HISS predicts that Br6Cu2Te (R-3) has a computed direct gap Eg,dir of 2.950 eV and a mh* (harmonic average over directions) of 1.680 m0.
hybrid DFT (HSE06) gives ordered Cd0.5Hg0.5S(100) surface (P-4m2) (14.5 Å film) a computed direct gap Eg,dir of 1.620 eV.
HISS+SOC predicts that ordered CdS0.75Te0.25(11-20) surface (R3m) (4.2 Å film) has a computed direct gap Eg,dir of 3.285 eV.
hybrid DFT (HSE06) gives La2OSe2(110) surface (Cmc21) (8.0 Å film) a computed direct gap Eg,dir of 3.076 eV.
HISS gives CaGeO3 perovskite(001) surface (Pnma) (10.5 Å film) a computed direct gap Eg,dir of 4.103 eV.
DFT-LDA gives the (110) surface of Ti2FePtSb2 (I-42d) (8.5 Å film) a computed direct gap Eg,dir of 0.270 eV.
r2SCAN+D3(BJ) gives MgHg2Se3 (magnesium mercury selenide) (Imm2) a computed direct gap Eg,dir of 0.531 eV.
HSE06+D3 predicts that a 2D sheet of ClSbSe (R-3m) (5 layers) has a computed direct gap Eg,dir of 1.471 eV and a mh* (harmonic average over directions) of 3.109 m0.